At the HSE06 level, Sb diffusing interstitially in 3C-gallium phosphide (path: the lowest for long-range travel, charge +1) (remark: not checked against measurements) shows an E$_m$ of 1.28 eV. At the PBEsol level, the band of the symmetric C-H stretch of CH3 bonded to O (3 modes per cell) at the reacting site after the step Hf-O-H* + Ti(OMe)4 → Hf-O-Ti(OMe)3* + MeOH (earlier: HfCl4 binds at O-H and loses Cl as HCl, then H2O replaces the grafted group's Cl with OH, releasing HCl (three times)) on α-cristobalite SiO$_2$(101) with a single-silanol density of 4.9 nm⁻² (1.6 nm² cell) (remark: such values missed their lab check in r2SCAN+rVV10; the product may have lower forms) shows an intensity-weighted band centre (harmonic) of 2918 cm-1. At the binary-encounter-Bethe (BEB) theory on Hartree-Fock orbitals with an ωB97M-V threshold level, gaseous BCpMe2 (name: (cyclopentadienyl)dimethylborane) (remark: not checked against measurements) shows a total ionisation cross section σ$_{ion}$ for 70 eV electrons of 18.6 Å², a total ionisation cross section σ$_{ion}$ for 100 eV electrons of 18.0 Å², a total ionisation cross section σ$_{ion}$ for 200 eV electrons of 14.2 Å², a total ionisation cross section σ$_{ion}$ for 500 eV electrons of 8.28 Å² and a total ionisation cross section σ$_{ion}$ for 1000 eV electrons of 5.01 Å². At the HSE06-D3(BJ)//r2SCAN+rVV10 with a CCSD(T) cluster correction level, the reaction N-H* + SiMe2Cl2 → N-SiMe2Cl* + HCl (first ligand exchange) on β-Si3N4(0001) with 6.0 NH2 and 6.0 NH per nm² (1.50 nm² cell) (remark: not checked against measurements; other bonds change too) shows an energy of reaction ΔE$_r$ (reactants and products both separated) of -0.15 eV, a pre-desorption reaction energy E$_{rxn}$ (vs. separated reactants) of -1.07 eV and a desorption energy of the gaseous byproduct of 0.93 eV. At the HSE06 level, the Sc–Si complex ($\mathrm{Sc_{Al}}$–$\mathrm{Si_{Al}}$) in w-aluminum nitride (in its lowest form at each charge) (remark: not checked against measurements) shows a variation in defect formation energy with Fermi level at the top of the valence band, charge state -1, isotropic volume change of -1.5% of 166 meV, a variation in defect formation energy with Fermi level at the top of the valence band, charge state -1, isotropic volume change of +1.5% of -175 meV, a change in defect formation energy at -2% biaxial strain in the (001) plane for charge state -1, with the Fermi level at the VBM of 418 meV, a change in defect formation energy at +2% biaxial strain in the (001) plane for charge state -1, with the Fermi level at the VBM of -602 meV, a change in defect formation energy at -1% strain under uniaxial stress along [100] for charge state -1, most favorable orientation, Fermi level at the VBM of 64 meV and a change in defect formation energy at +1% strain under uniaxial stress along [100] for charge state -1, most favorable orientation, Fermi level at the VBM of -122 meV. According to LDA, polar Pca2₁ HfO$_2$ with cation-site Sc and anion-site H fractions of 3.12% and 1.56% respectively (stress-free, one quasi-random Hf31ScO63H cell, uniform polarization reversal through the tetragonal structure) (remark: the same calculation in r2SCAN+rVV10 missed its lab check; real films switch at far lower fields) has a forward intrinsic coercive field (maximum-slope estimate from the switching path) of 18.7 MV/cm and an intrinsic coercive field from the maximum slope of the switching path, backward of 18.2 MV/cm. At the r2SCAN on HSE06 geometries level, an Ag atom occupying a Ga lattice site ($\mathrm{Ag_{Ga}}$) in wurtzite gallium nitride (P6$_3$mc, no. 186) (charge +1, spin 3/2, about C3v symmetry, nucleus: Ga with 4 N at 1.93 to 1.95 Å, 3.24 Å from the atom with the most spin, mean of 6 alike) (remark: the isotropic part lacks core polarization; in a test radical the isotropic part was over 25% off the all-electron value) shows a Fermi contact term for ⁶⁹Ga of -25.7 MHz and a ⁶⁹Ga anisotropic hyperfine parameter b (A∥ = a + 2b) of 0.65 MHz. At the HSE06 on r2SCAN geometries level, an In atom (bonded to 6 O; 3.55 Å from the defect) at an O vacancy (charge +2; the missing O was bonded to 3 In; nearest metals In at 2.3 Å, In at 2.5 Å, In at 3.0 Å, In at 3.6 Å and In at 3.7 Å) in indium zinc oxide (amorphous, 5 In per 1 Zn) (remark: such values missed their lab check, which had only other elements; a learned potential made the glass; includes a lasting rearrangement of the glass; the sign means little, as η is near 1) shows a ¹¹⁵In NQCC (C_Q) of -176 MHz.